| crystal | case | method | remark | formation energy of the initial state from the neutral dangling bond and gas-phase H2S [eV] | ETS relative to neutral DB + H2S(g) [eV] | energy of the final state with respect to the neutral dangling bond plus free H2S [eV] |
|---|---|---|---|---|---|---|
| O3≡Si• dangling bond near the SiO2/Si0.5Ge0.5(001) interface, with the Si0.5Ge0.5 pseudomorphically strained to Si | 3.6 Å into the amorphous SiO2 from interface 2, total charge 0, reaction: Si• + H2S → Si-SH + H | HSE06 | one path at one site in one model; not checked against measurements | 0.07 | 0.26 | 0.20 |